{"compound": "LaCoSn₂ intermetallic", "space_group": "Cmcm", "system": "(001) surface plane", "method": "r2SCAN", "workfunction [eV]": 4.00}
{"compound": "purple gold (AuAl₂)", "system": "(111) surface plane", "method": "r2SCAN", "workfunction [eV]": 4.50}
{"compound": "C₁₂O₆SrTi₁₅", "space_group": "P3̄1m", "system": "(0001) surface plane", "method": "r2SCAN", "workfunction [eV]": 1.68}
{"compound": "nickel tin arsenide (Ni₂SnAs)", "space_group": "Pbcm", "system": "(211) surface plane, treated as non-magnetic", "method": "r2SCAN+rVV10", "workfunction [eV]": 4.63}